Calculated properties

compound, symmetry, case, theory, remark, overall reaction energy per removed atom [eV]
fluorinated (-111) facet of m-HfO2 carrying 18.3 F per square nanometre, -, "reaction Hf* + 4 F* + 3 Hacnac(g) → Hf vacancy + HfF(acnac)3(g) + 3 HF(g) (acnac = 4-iminopent-2-en-2-olate) at a top Hf atom (originally bonded to 6 F; already out on the surface, 6.3 Å from its lattice site), surface: rebuilt, cell area: 1.31 nm²", r2SCAN+rVV10, "this method missed its lab check on which materials etch; the surface has many rebuilt forms, and lower ones may exist; the surface is metastable, as it has a lower form", 2.86
"Y2O3 (bixbyite), (111) surface, no adsorbates", -, "reaction Y* + 3 HCl(g) + 2 PMe3(g) → Y vacancy holding 3 H + YCl3(PMe3)2(g) at a top Y atom (originally bonded to 5 O), surface unit cell of 1.94 nm²", rev-vdW-DF2//r2SCAN+rVV10, not checked against measurements, -2.50
fivefold site of GaF3(01-12), -, "reaction Ga* + 3 F* + 3 HBr(g) → Ga vacancy + GaBr3(g) + 3 HF(g) at a top Ga atom (originally bonded to 5 F), surface unit cell of 2.01 nm²", rev-vdW-DF2//r2SCAN+rVV10, r2SCAN+rVV10 missed its lab check on which materials etch, 2.21
fluorinated (110)-oriented rutile SnO2 with a surface fluorine concentration of 9.3 atoms nm⁻², -, "reaction Sn* + 4 F* + 2 Zn(C2H5)2(g) → Sn vacancy + SnF2(C2H5)2(g) + 2 ZnF(C2H5)(g) at a top Sn atom (originally bonded to 5 O and 1 F), surface unit cell of 1.29 nm²", r2SCAN+rVV10, this method missed its lab check on which materials etch; sensitive to the slab's thickness, 4.40
YF3(010), -, "reaction Y* + 3 F* + HBr(g) → Y vacancy + YF2Br(g) + HF(g) at a top Y atom (originally bonded to 8 F), surface unit cell of 1.66 nm²", ωB97M-V//r2SCAN+rVV10, r2SCAN+rVV10 missed its lab check on which materials etch, 6.59
SnF4(001), -, "reaction Sn* + 4 F* + 3 SiH4(g) → Sn vacancy + SnH3F(g) + 3 SiH3F(g) at a top Sn atom (originally bonded to 6 F), surface unit cell of 1.65 nm²", HSE06-D3(BJ)//r2SCAN+rVV10, r2SCAN+rVV10 missed its lab check on which materials etch, 1.57
fluorinated α-Al2O3 (0001) surface with an F coverage of 10.2 nm⁻², -, "reaction Al* + 3 F* + iPrOH(g) → Al vacancy + AlF2(OiPr)(g) + HF(g) at a top Al atom (originally bonded to 3 F and 3 O), surface: rebuilt, cell area: 1.37 nm²", r2SCAN+rVV10, "this method missed its lab check on which materials etch; the surface has many rebuilt forms, and lower ones may exist", 5.27
a-ZrF4, -, "reaction Zr* + 4 F* + 3 SiH4(g) → Zr vacancy + ZrH3F(g) + 3 SiH3F(g) at a top Zr atom (originally bonded to 6 F), surface unit cell of 1.39 nm²", r2SCAN+rVV10, this method missed its lab check on which materials etch; one site of one small amorphous model, 6.61
clean hexagonal La2O3(0001) surface, -, "reaction La* + 3 Htfac(g) → La vacancy holding 3 H + La(tfac)3(g) (tfac = trifluoroacetylacetonate) at a top La atom (originally bonded to 6 O), surface unit cell of 1.20 nm²", RPBE//r2SCAN+rVV10, r2SCAN+rVV10 missed its lab check on which materials etch, -2.22
(100) HfF4 with one additional HfF4 unit, -, "reaction Hf* + 4 F* + 3 Si(CH3)3(OCH3)(g) → HfF(OCH3)3(g) + 3 SiF(CH3)3(g) at the added Hf atom (originally bonded to 6 F), surface unit cell of 1.52 nm²", rev-vdW-DF2//r2SCAN+rVV10, r2SCAN+rVV10 missed its lab check on which materials etch, 1.11
β-PbF2(111), -, "reaction Pb* + 2 F* + SiCl4(g) → Pb vacancy + PbFCl(g) + SiFCl3(g) at a top Pb atom (originally bonded to 7 F), 1.35 nm² cell", HSE06-D3(BJ)//r2SCAN+rVV10, r2SCAN+rVV10 missed its lab check on which materials etch; may include a rearrangement of the surface; the vacancy's form may be peculiar to r2SCAN+rVV10, 2.29
bulk solid CaO, Fm-3m, etch reaction CaO(s) + 2 HCl(g) + 2 NH3(g) → CaCl2(NH3)2(g) + H2O(g), HSE06-D3(BJ)//r2SCAN+rVV10, only r2SCAN+rVV10 has a lab check's verdict, -1.01
CdF2(111), -, "reaction Cd* + 2 F* + 2 CO(g) → Cd vacancy + CdF2(CO)2(g) at a top Cd atom (originally bonded to 7 F), surface unit cell of 1.50 nm²", ωB97M-V//r2SCAN+rVV10, not checked against measurements, 4.34
bulk solid SrF2, Fm-3m, etch reaction SrF2(s) + TMEDA(g) → SrF2(TMEDA)(g) (TMEDA = tetramethylethylenediamine), RPBE//r2SCAN+rVV10, only r2SCAN+rVV10 has a lab check's verdict, 2.35
HfF4(-111), -, "reaction Hf* + 4 F* + HNMe2(g) → Hf vacancy + HfF3(NMe2)(g) + HF(g) at a top Hf atom (originally bonded to 6 F), surface unit cell of 1.78 nm²", r2SCAN+rVV10, this method missed its lab check on which materials etch, 4.06
AlF3/α-AlF3(01-12) with one AlF3 unit added, -, "reaction Al* + 3 F* + 2 H2O(g) → AlF(OH)2(g) + 2 HF(g) at the added Al atom (originally bonded to 5 F), surface unit cell of 1.92 nm²", rev-vdW-DF2//r2SCAN+rVV10, r2SCAN+rVV10 missed its lab check on which materials etch, 3.76
α-PdCl2(110), -, "reaction Pd* + 2 Cl* + 2 HNMe2(g) → Pd vacancy + Pd(NMe2)2(g) + 2 HCl(g) at a top Pd atom (originally bonded to 4 Cl), 1.55 nm² cell", rev-vdW-DF2//r2SCAN+rVV10, r2SCAN+rVV10 missed its lab check on which materials etch, 5.02
bulk solid MgO, Fm-3m, etch reaction MgO(s) + 2 iPrOH(g) → Mg(OiPr)2(g) + H2O(g), rev-vdW-DF2//r2SCAN+rVV10, only r2SCAN+rVV10 has a lab check's verdict, 2.90
"fluorinated bixbyite In2O3(111), with 3.4 F per nm²", -, "reaction In* + 3 F* + 2 NH3(g) → In vacancy + InF(NH2)2(g) + 2 HF(g) at a top In atom (originally bonded to 3 O and 3 F), 1.78 nm² cell", rev-vdW-DF2//r2SCAN+rVV10, r2SCAN+rVV10 missed its lab check on which materials etch, 6.30
bulk solid CuCl, F-43m, etch reaction CuCl(s) + THF(g) → CuCl(THF)(g), r2SCAN+rVV10, -, 1.00
(100) facet of δ-ZnCl2, -, "reaction Zn* + 2 Cl* + 2 SMe2(g) → Zn vacancy + ZnCl2(SMe2)2(g) at a top Zn atom (originally bonded to 4 Cl), surface unit cell of 1.82 nm²", rev-vdW-DF2//r2SCAN+rVV10, not checked against measurements, 0.73
elemental Fe in bulk form, Im-3m, etch reaction Fe(s) + 2 CH3COOH(g) → Fe(CH3COO)2(g) + H2(g), r2SCAN+rVV10, its electronic state is in doubt, 0.90
bulk MgF2, P42/mnm, etch reaction MgF2(s) + en(g) → MgF2(en)(g) (en = ethylenediamine), HSE06-D3(BJ)//r2SCAN+rVV10, only r2SCAN+rVV10 has a lab check's verdict, 2.15
bulk solid NiF2, P42/mnm, etch reaction NiF2(s) + 2 Hhfac(g) → Ni(hfac)2(g) + 2 HF(g), rev-vdW-DF2//r2SCAN+rVV10, only r2SCAN+rVV10 has a lab check's verdict; a structure isn't fully relaxed; another spin state is close in energy, 0.25
Ni(111) + adatom, -, "reaction Ni* + CH3COOH(g) → Ni(CH3COO)(g) + 0.5 H2(g) at the added Ni atom (originally bonded to 3 Ni), surface unit cell of 1.30 nm²", rev-vdW-DF2//r2SCAN+rVV10, not checked against measurements, 2.21
fivefold site of FeF3(01-12), -, "reaction Fe* + 3 F* + CH4(g) → Fe vacancy + FeF2(CH3)(g) + HF(g) at a top Fe atom (originally bonded to 5 F), surface unit cell of 1.33 nm²", rev-vdW-DF2//r2SCAN+rVV10, r2SCAN+rVV10 missed its lab check on which materials etch, 4.67
bulk solid NiO, Fm-3m, etch reaction NiO(s) + 2 HCl(g) + 2 pyridine(g) → NiCl2(py)2(g) + H2O(g) (py = pyridine), ωB97M-V//r2SCAN+rVV10, only r2SCAN+rVV10 has a lab check's verdict; a structure isn't fully relaxed; another spin state is close in energy, -1.57
LaCl3(10-10), -, "reaction La* + 3 Cl* + PF3(g) → La vacancy + LaCl3(PF3)(g) at a top La atom (originally bonded to 8 Cl), 1.96 nm² cell", RPBE//r2SCAN+rVV10, not checked against measurements, 2.12
InF3(01-12), -, "reaction In* + 3 F* + H2O(g) → In vacancy + InF2(OH)(g) + HF(g) at a top In atom (originally bonded to 6 F), 1.17 nm² cell", r2SCAN+rVV10, this method missed its lab check on which materials etch, 5.32
MnCl2(10-14), -, "reaction Mn* + 2 Cl* + HI(g) → Mn vacancy + MnClI(g) + HCl(g) at a top Mn atom (originally bonded to 5 Cl), 1.58 nm² cell", rev-vdW-DF2//r2SCAN+rVV10, r2SCAN+rVV10 missed its lab check on which materials etch, 2.22
bulk solid ScF3, Pm-3m, etch reaction ScF3(s) + 2 CH3CN(g) → ScF3(CH3CN)2(g), rev-vdW-DF2//r2SCAN+rVV10, only r2SCAN+rVV10 has a lab check's verdict, 1.45
bulk solid ZnF2, P42/mnm, etch reaction ZnF2(s) + iPrOH(g) → ZnF(OiPr)(g) + HF(g), RPBE//r2SCAN+rVV10, only r2SCAN+rVV10 has a lab check's verdict, 1.63